First-principles data

PBEsol predicts that the band of the Si-O stretch of OH bonded to Si (mixed with the motion of the slab's own bonds; bend of OH bonded to Si; the higher in wavenumber of 2 such; 6 modes per cell) at the reacting site after the step Zr-O-H* + HfCl4 → Zr-O-HfCl3* + HCl (earlier: ZrCl4 binds at O-H and loses Cl as HCl, then H2O replaces the grafted group's Cl with OH, releasing HCl (three times)) on (101) surface of α-cristobalite SiO₂ with 4.9 Q³ silanols/nm² (1.6 nm² cell) (remark: not checked against measurements; the product may have lower forms; rough, from few k-points) has an infrared intensity per cell, sum of the two in-plane polarizations of 310 km/mol.